First-principles data

## MnFeNi2 (Pmmm), -2% biaxial strain parallel to (001)
MEAM (force field) results
volume: 11.4 Å³/atom